{"formula": "Yb3IrC4", "sg": "C2/m", "case": "(40-1) face", "xc": "r²SCAN+rVV10", "surface energy [J/m2]": 1.56}
{"formula": "vanadium dioxyfluoride (VO2F)", "sg": "P2_1/c", "case": "(11-1) face", "xc": "r²SCAN+U+rVV10", "surface energy [J/m2]": 0.46}